Task: estimate the spin-polarized r2SCAN+rVV10 on geometries relaxed without spin result for a wurtzite-phase Al0.67Sc0.33N(0001) layer between two molybdenum (110) contacts held at the same potential (8 cation planes thick, ordered alloy with zigzag chains of the rarer cation, bcc Mo strained to fit the film, abrupt single-domain model, with Al in place of the metal of the electrode's first plane at its top interface) (remark: not checked against measurements; an electrode reconstructed).
Answer: energy difference between the polarities (polarized up minus down) 0.07 J/m²